Computed values

formula & symmetry & case & method & lowest zone-centre optic mode frequency (negative when imaginary) [cm^-1] & mean electronic dielectric constant ε$_∞$ & static refractive index n(0) averaged over directions \\
\hline
Ba3Hf2O7 & I4/mmm & -0.75% biaxial strain in the (100) plane & r²SCAN & 64.57 & 4.174 & 2.043 \\